Simulation summary

crystal  space group  case  method  remark  result  experiment
cubic C1 Ca3 Te1  #221  -  GGA-PBEsol  -  lowest ω_opt(Γ) (< 0 if imaginary) 75.97 cm^-1  -
hexagonal Mo1 Sb1  #187  -  LDA  -  lowest ω_opt(Γ) (< 0 if imaginary) 243.4 cm^-1  -
trigonal S1 Te1 Zn2  #156  -  revPBE+U  -  lowest ω_opt(Γ) (< 0 if imaginary) 51.86 cm^-1  -
trigonal Mg2 O3 Zn1  #164  uniaxial [0001] strain of +1.6%  r2SCAN+D4  -  lowest ω_opt(Γ) (< 0 if imaginary) 136.8 cm^-1; average ε_∞ 3.460; direction-averaged n(0) 1.860; optical birefringence (extraordinary minus ordinary) -0.006  -
ZnMnNiO4  Imma  -  PET-OMat-S (machine-learned potential)  -  lowest ω_opt(Γ) (< 0 if imaginary) 138.8 cm^-1  -
cubic Mo1 W3  #225  -  MACE-MPA-0 (machine-learned potential)  -  lowest ω_opt(Γ) (< 0 if imaginary) 172.9 cm^-1  -
cubic O1 Se1 Zr1  #198  -  GGA-PBEsol  -  lowest ω_opt(Γ) (< 0 if imaginary) 131.5 cm^-1  -
monoclinic Ge2 Si3  #12  -  GFN1-xTB (tight binding)  -  lowest ω_opt(Γ) (< 0 if imaginary) 72.41 cm^-1  -
monoclinic Al1 N2 Sc1  #12  (010) in-plane biaxial strain of +0.8%  GGA-PBEsol  -  lowest ω_opt(Γ) (< 0 if imaginary) 185.8 cm^-1; average ε_∞ 8.127  -
orthorhombic lead metastannate  #38  -  MACE-MPA-0 (machine-learned potential)  -  lowest ω_opt(Γ) (< 0 if imaginary) -59.22 cm^-1  -
nickeline (NiAs)  P63/mmc  -2% biaxial strain in the (0001) plane  MACE-MPA-0 (machine-learned potential)  -  lowest ω_opt(Γ) (< 0 if imaginary) 105.9 cm^-1  -
SnGeO4  Cmmm  -2% biaxial strain in the (001) plane  GGA-PBE  doubtful  lowest ω_opt(Γ) (< 0 if imaginary) 109.1 cm^-1  -
orthorhombic Ag2 Cu1 Sn1  #25  -  PET-OMat-S (machine-learned potential)  -  lowest ω_opt(Γ) (< 0 if imaginary) 47.92 cm^-1  -
defect chalcopyrite zinc gallium sulfide  #82  -  GGA-PBEsol  -  lowest ω_opt(Γ) (< 0 if imaginary) 104.3 cm^-1; average ε_∞ 6.255; direction-averaged n(0) 2.501; optical birefringence (extraordinary minus ordinary) 0.024  -
PtCo3Si4  Pm  -  GFN1-xTB (tight binding)  -  lowest ω_opt(Γ) (< 0 if imaginary) 94.85 cm^-1  -
hexagonal Li2 Mo1 O4 Ti1  #187  -  SevenNet-l3i5 (machine-learned potential)  -  lowest ω_opt(Γ) (< 0 if imaginary) -47.99 cm^-1  -
Na2MgC2O6  R-3  -  GGA-PBEsol  -  lowest ω_opt(Γ) (< 0 if imaginary) 98.68 cm^-1; average ε_∞ 2.522; direction-averaged n(0) 1.588; optical birefringence (extraordinary minus ordinary) -0.165  refractive index 1.45 (eitelite, at 589 nm, along c)
paraguanajuatite (bismuth triselenide)  -  at a pressure of 3 GPa  GFN1-xTB (tight binding)  -  lowest ω_opt(Γ) (< 0 if imaginary) 49.22 cm^-1  -
PbSnSSe  Pmm2  +4.5% shear strain between [010] and [100]  SevenNet-l3i5 (machine-learned potential)  -  lowest ω_opt(Γ) (< 0 if imaginary) -28.37 cm^-1  -
Ca6BiPbN2  Fm-3m  -  r²SCAN  -  lowest ω_opt(Γ) (< 0 if imaginary) 72.66 cm^-1  -
otavite (CdCO3)  R-3c  -  GGA-PBEsol  -  lowest ω_opt(Γ) (< 0 if imaginary) 89.07 cm^-1; average ε_∞ 3.387; direction-averaged n(0) 1.840; optical birefringence (extraordinary minus ordinary) -0.256  refractive index 1.851 (otavite, calcite type, at 589 nm, in the basal plane)
TaNbC2  R-3m  -  GGA-PBE  -  lowest ω_opt(Γ) (< 0 if imaginary) 94.34 cm^-1  -
alpha-cristobalite silicon dioxide  -  -  GGA-PBE  -  lowest ω_opt(Γ) (< 0 if imaginary) 33.90 cm^-1  -
RuNiCuAl3  Amm2  -  PET-OMat-S (machine-learned potential)  -  lowest ω_opt(Γ) (< 0 if imaginary) 98.98 cm^-1  -
Nb2AsP  Imm2  +1% biaxial strain in the (001) plane  GGA-PBE  -  lowest ω_opt(Γ) (< 0 if imaginary) 152.3 cm^-1  -
1T-tin(IV) selenide  -  (0001) in-plane biaxial strain of +2%  PBEsol+D3(BJ)  -  lowest ω_opt(Γ) (< 0 if imaginary) 140.9 cm^-1  -
gallium sesquisulfide  -  sheet  GGA-PBE  -  lowest ω_opt(Γ) (< 0 if imaginary) -179.6 cm^-1  -
Mg7La  P4/mmm  -  r²SCAN  -  lowest ω_opt(Γ) (< 0 if imaginary) 68.59 cm^-1  -
1T-niobium(IV) selenide  -  (0001) in-plane biaxial strain of -2%  GFN1-xTB (tight binding)  -  lowest ω_opt(Γ) (< 0 if imaginary) 112.0 cm^-1  -
rhombohedral calcium dichloride  #166  -  vdW-DF-C09  -  lowest ω_opt(Γ) (< 0 if imaginary) 173.0 cm^-1  -
hexagonal diamond elemental silicon  -  uniaxial [11̄00] strain of -1.2%  GGA-PBEsol  -  lowest ω_opt(Γ) (< 0 if imaginary) 92.81 cm^-1  -
trigonal Hg2 S1 Se1  #156  -  PBEsol+D3(BJ)  -  lowest ω_opt(Γ) (< 0 if imaginary) 13.46 cm^-1  -